First-principles data

| Crystal | Symmetry | Functional | Computed E_gap [eV] | measured |
|---|---|---|---|---|
| Cu2ZnSiSe4 | Pmn21 | DFT-HSE06 | 1.73 | band gap 2.2 eV (wurtz-stannite, indirect, E parallel to c, extrapolated to 0 K) |
| HfLuN₂Br | R-3m, no. 166 | DFT-HSE06 | 2.22 | - |
| Ir₂Hf₃ | P4/mbm, no. 127 | DFT-PBE | 0.00 | - |
| Al₇Pt₂Rh₄ | R-3m, no. 166 | DFT-PBE | 0.00 | - |